Computed values

When tetragonal MnRu2Al in No. 139 (-2% (001) biaxial strain) is calculated with LDA, the net magnetic moment is 0.00 μB/atom.